DFT results

Crystal & Space group & System & Method & Remark & Result & experimental value \\
\hline
TiNbN2 & P-6m2 & - & r²SCAN & - & density of states within about 0.2 eV of the Fermi level 0.451 states/eV per atom; mean Fermi velocity 3.722 10⁵ m/s & - \\
TiVW & Imma & on the lattice of ZrVW & LDA & - & density of states within about 0.2 eV of the Fermi level 1.417 states/eV per atom & - \\
CuHg₃S₄ & Pmm2 & biaxially strained by -2% in the (010) plane & PBEsol & - & density of states within about 0.2 eV of the Fermi level 0.383 states/eV per atom; energy relative to the unstrained cell 5.431 meV/atom; mean in-plane stress, positive in tension -1.821 GPa & - \\
AsP₂ScTl₂ & P6̄m2 & - & r²SCAN & - & density of states within about 0.2 eV of the Fermi level 0.219 states/eV per atom & - \\
MoS₄Ti & P6̄m2 & - & rSCAN & doubtful & density of states within about 0.2 eV of the Fermi level 0.139 states/eV per atom & - \\
RhCuAl2 & P4mm & - & PBE & - & density of states within about 0.2 eV of the Fermi level 0.439 states/eV per atom; mean Fermi velocity 4.789 10⁵ m/s & - \\
CGeSi₂ & P4̄m2 & - & r²SCAN & - & density of states within about 0.2 eV of the Fermi level 0.119 states/eV per atom & - \\
YO & F-43m & -2% biaxial strain in the (110) plane & PBE & - & density of states within about 0.2 eV of the Fermi level 0.745 states/eV per atom; mean Fermi velocity 3.956 10⁵ m/s; energy relative to the unstrained cell 8.145 meV/atom; mean in-plane stress, positive in tension -3.648 GPa & - \\
CoLaPtSi₂ & I4̄m2 & keeping the LaCoCuSi₂ lattice & PBEsol & - & density of states within about 0.2 eV of the Fermi level 0.554 states/eV per atom; spin polarisation near the Fermi level 8.30 %; largest spin moment on one atom 0.846 μB & - \\
W2O3S3 & Cmm2 & at 4 GPa & LDA & - & density of states within about 0.2 eV of the Fermi level 0.154 states/eV per atom & - \\
TaMoS2Se2 & P-6m2 & - & r²SCAN & - & density of states within about 0.2 eV of the Fermi level 0.417 states/eV per atom & - \\
FeB-type SiTi & Pnma & uniaxial strain ∥ [100]: -3% & LDA & - & density of states within about 0.2 eV of the Fermi level 0.289 states/eV per atom; energy relative to the unstrained cell 7.743 meV/atom; uniaxial stress, positive in tension -5.755 GPa & - \\
CsCl-type RuSi & Pm3̄m & shear strain of +2.4% between the [001] and [110] directions & LDA & doubtful & density of states within about 0.2 eV of the Fermi level 0.123 states/eV per atom & - \\
Ag₂CdTl & Pmm2 & uniaxial strain ∥ [100]: -3% & LDA & - & density of states within about 0.2 eV of the Fermi level 0.320 states/eV per atom & - \\
NbO₆Pb₂Sn & P4/mmm & - & AM05 & - & density of states within about 0.2 eV of the Fermi level 0.300 states/eV per atom & - \\
GeSiSn & Imm2 & biaxially strained by +0.8% in the (100) plane & r²SCAN & - & density of states within about 0.2 eV of the Fermi level 0.052 states/eV per atom; energy relative to the unstrained cell 1.417 meV/atom; mean in-plane stress, positive in tension 1.149 GPa & - \\
Si₂TaW & Pmmm & at 3 GPa & PBE & - & density of states within about 0.2 eV of the Fermi level 0.517 states/eV per atom; mean Fermi velocity 6.715 10⁵ m/s & - \\
MoSe₄Ti & P6̄m2 & under uniaxial strain of +1.5% in the [0001] direction, other dimensions fixed & r²SCAN & - & density of states within about 0.2 eV of the Fermi level 0.147 states/eV per atom & - \\
B2 CoFe & Pm-3m & - & LDA & - & density of states within about 0.2 eV of the Fermi level 0.858 states/eV per atom; mean Fermi velocity 3.352 10⁵ m/s; spin polarisation near the Fermi level -61.12 %; largest spin moment on one atom 2.612 μB & ordered moment 2.9 μB (for Fe, ordered alloy, neutron diffraction and magnetometer) \\
TmCd & Pm-3m & on the lattice of TmZn & PBEsol & doubtful & density of states within about 0.2 eV of the Fermi level 3.786 states/eV per atom & - \\
C₂HfVW & R3m & - & PBEsol & - & density of states within about 0.2 eV of the Fermi level 0.320 states/eV per atom; Drude plasma energy (mean over directions) 4.188 eV; Drude plasma energy (in the basal plane) 4.176 eV; Drude plasma energy (along c) 4.210 eV; resistivity times mean free path, ρλ (mean over directions) 15.39 10⁻¹⁶ Ω m²; resistivity times mean free path, ρλ (in the basal plane) 15.37 10⁻¹⁶ Ω m² & - \\
TiV₂ & Fd3̄m & uniaxial strain ∥ [111]: +1.5% & r²SCAN & - & density of states within about 0.2 eV of the Fermi level 2.640 states/eV per atom; energy relative to the unstrained cell -0.772 meV/atom; uniaxial stress, positive in tension -0.870 GPa & - \\
LaTaTe & P4/nmm & at 4 GPa & PW91 & - & density of states within about 0.2 eV of the Fermi level 1.492 states/eV per atom & - \\
ordered Si₀.₅Ge₀.₅ & P6₃/mmc & - & MS2 & - & density of states within about 0.2 eV of the Fermi level 0.334 states/eV per atom; mean Fermi velocity 11.94 10⁵ m/s & - \\
AlCoRuTa & P4mm & at 6 GPa & r²SCAN & - & density of states within about 0.2 eV of the Fermi level 0.506 states/eV per atom; mean Fermi velocity 3.533 10⁵ m/s & - \\
CdCuO₃Sr & Imm2 & - & PBE & - & density of states within about 0.2 eV of the Fermi level 0.120 states/eV per atom & - \\
C₂SiTa & P6₃mc & under uniaxial strain of +4.5% in the [11̄00] direction, other dimensions fixed & PBEsol & - & density of states within about 0.2 eV of the Fermi level 0.363 states/eV per atom & - \\
WMoSi4 & P4/mmm & - & r²SCAN+rVV10 & - & density of states within about 0.2 eV of the Fermi level 0.069 states/eV per atom & - \\
NRu₄ & Pm3̄m & keeping the Fe₄N lattice & r²SCAN+rVV10 & - & density of states within about 0.2 eV of the Fermi level 0.694 states/eV per atom & - \\
Fe2CoNi5 & Pmmm & -2.4% biaxial strain in the (100) plane & PBEsol & - & density of states within about 0.2 eV of the Fermi level 0.669 states/eV per atom; spin polarisation near the Fermi level -55.25 %; largest spin moment on one atom 2.728 μB; energy relative to the unstrained cell 12.48 meV/atom; mean in-plane stress, positive in tension -8.279 GPa & - \\
Ag4CuNiSn2 & Pm & +2.4% biaxial strain in the (100) plane & PBE & - & density of states within about 0.2 eV of the Fermi level 0.375 states/eV per atom; energy relative to the unstrained cell 5.458 meV/atom; mean in-plane stress, positive in tension 2.197 GPa & - \\
GeSi₅W₃ & Fmm2 & at 12 GPa & SCAN & doubtful: the average over energy may be far from the value at the Fermi level itself, and can even change the other way & density of states within about 0.2 eV of the Fermi level 0.064 states/eV per atom & - \\